First-principles data

| compound | symmetry | method | N 2p electron count per atom (filled states) | centre of gravity of the occupied N 2p states with respect to the top of the valence band [eV] | Cl 3p electron count per atom (filled states) | centre of gravity of the occupied Cl 3p states with respect to the top of the valence band [eV] |
|---|---|---|---|---|---|---|
| C₇H₁₅ClN₂O₄ | P1 | r2SCAN+rVV10 | 3.4 | -5.42 | 1.4 | -8.06 |